First-principles data

compound & symmetry & system & functional & remark & lowest optical phonon frequency at Γ (imaginary shown as negative) [cm⁻¹] \\
\hline
BaCu₂O₂ & I4₁/amd & at 6 GPa & r2SCAN meta-GGA & doubtful: the differences between the cells may be largely numerical noise or rounding & 46.22 \\
TaRh₂B₄ & Immm & -1.5% strain applied along the [001] axis & DFT (PBEsol) & - & 113.9 \\